ScLaSe₃ in Pnma
functional: DFT-HSE06
computed lowest direct bandgap: 2.24 eV

K₂BrCl in Cm
functional: HSEsol
computed lowest direct bandgap: 5.75 eV
volumetric mass density: 2.44 g/cm³

ZrHfI₄ in Pmn2₁
functional: DFT-HSE06
computed lowest direct bandgap: 0.84 eV

ZrZnF₆ in R3̄
functional: DFT-PBE
computed lowest direct bandgap: 6.42 eV

Mg3ZnSe4 in P-43m
functional: DFT-HSE06
computed lowest direct bandgap: 3.25 eV

Lu₂Se₃ in Fddd
functional: DFT-HSE06
computed lowest direct bandgap: 2.09 eV

TiIn₂OBr₄ in P4mm
functional: DFT-r2SCAN
computed lowest direct bandgap: 1.12 eV

β-ZrI₂
functional: DFT-HSE06
computed lowest direct bandgap: 0.75 eV
measured: band gap 0.1 eV (β (WTe2 type), approximate, electrical)

SnRa₂Br₃Cl₃ in P2₁2₁2₁
functional: HSEsol
computed lowest direct bandgap: 4.46 eV
computed fundamental gap including spin–orbit effects: 4.29 eV
volumetric mass density: 5.35 g/cm³
signed distance to the hull of all other phases (positive above): 19 meV atom⁻¹

Cu₃YS₃ in R3̄
functional: DFT-HSE06
computed lowest direct bandgap: 2.56 eV
volumetric mass density: 5.00 g/cm³
signed distance to the hull of all other phases (positive above): -12 meV atom⁻¹
measured: Cu3YS3 (trigonal, P-3): band gap 1.78 eV (conductivity), density 4.7 g/cm³ (pycnometric)

Al₄BiSe₅ in P1
functional: r2SCAN+rVV10
computed lowest direct bandgap: 0.81 eV

TiLaO₂N in I2₁2₁2₁
functional: DFT-HSE06
computed lowest direct bandgap: 2.34 eV
volumetric mass density: 6.36 g/cm³

Cs2VI2Cl3 in Cmmm
functional: r2SCAN+U+rVV10
computed lowest direct bandgap: 1.43 eV

Rb2HgSnTe4 in I-42m
functional: DFT-PBE
computed lowest direct bandgap: 0.91 eV

CaSrO₂ in R3̄m
functional: DFT-HSE06
computed lowest direct bandgap: 5.14 eV

Ba2TcO4 in I4/mmm
functional: DFT-HSE06
computed lowest direct bandgap: 3.07 eV
volumetric mass density: 6.73 g/cm³
signed distance to the hull of all other phases (positive above): -25 meV atom⁻¹

Pb(OH)Br in Pnma
functional: r2SCAN+rVV10
computed lowest direct bandgap: 3.60 eV

CsCl₅ in I4/mmm
functional: DFT-HSE06
computed lowest direct bandgap: 3.21 eV

Al₄Cs₂O₇ in C2
functional: DFT-r2SCAN
computed lowest direct bandgap: 4.21 eV

Rb₂CsP₇ in P4₁
functional: DFT-HSE06
computed lowest direct bandgap: 3.06 eV
volumetric mass density: 2.57 g/cm³
signed distance to the hull of all other phases (positive above): 24 meV atom⁻¹

Si₃H₄N₂Cl₆ in P1
functional: DFT-HSE06
computed lowest direct bandgap: 6.99 eV

PbI₂ in P31c
functional: DFT-PBE
computed lowest direct bandgap: 2.27 eV
measured: PbI2 (P-3m1): band gap 2.3 eV

BaTiO3 in Amm2
functional: r2SCANh
computed lowest direct bandgap: 3.98 eV
volumetric mass density: 5.99 g/cm³
signed distance to the hull of all other phases (positive above): -40 meV atom⁻¹
measured: BaTiO3 (P4mm): density 6.08 g/cm³; BaTiO3 (tetragonal, P4mm): smallest direct gap 3.05 eV (single crystal, 298 K, from k^2 extrapolation, optical absorption edge)

PdAg₂Cl₆ in Fm3̄m
functional: HSEsol
computed lowest direct bandgap: 1.88 eV
volumetric mass density: 4.49 g/cm³
signed distance to the hull of all other phases (positive above): 170 meV atom⁻¹

RbB₂F₇ in Imm2
functional: r2SCAN0
computed lowest direct bandgap: 11.30 eV
volumetric mass density: 2.36 g/cm³
signed distance to the hull of all other phases (positive above): 26 meV atom⁻¹

TiFe₂O₄ in C2/c
functional: r2SCAN+U
computed lowest direct bandgap: 0.90 eV
measured: TiFe2O4 (Fd-3m): band gap 2.12 eV

HfCdCu₂Te₄ in P4̄2m
functional: HSEsol
computed lowest direct bandgap: 2.36 eV
computed fundamental gap including spin–orbit effects: 2.17 eV
volumetric mass density: 6.59 g/cm³
signed distance to the hull of all other phases (positive above): 47 meV atom⁻¹

MnLi₃F₅ in P2₁
functional: DFT-PBE
computed lowest direct bandgap: 3.05 eV

Sn₂Hf₃S₈ in R3̄m
functional: DFT-PBE
computed lowest direct bandgap: 0.77 eV

MnK₂Cl₂F₄ in I4/mmm
functional: DFT-HSE06
computed lowest direct bandgap: 3.23 eV

rhombohedral Sb2Te3 in R-3m
functional: DFT-HSE06
computed lowest direct bandgap: 0.43 eV

SrZrB₂O₆ in R3̄
functional: DFT-PBE
computed lowest direct bandgap: 4.63 eV